Computed values

With hybrid DFT (HSE06), we obtain for CdCl3 [#5] a maximum phonon frequency at Γ (simulation cell) of 285.1 cm^-1.

Calculations on PbS3Sn [#12] with DFT-PBEsol yield a ΔE_f of -0.38 eV per atom.